Formula	Space group	Method	Shear modulus [GPa]	Young's modulus [GPa]
Ba3PdO4	Pnma	r²SCAN+rVV10	25	68
Gd2CuTiO6	P21/m	r²SCAN	77	200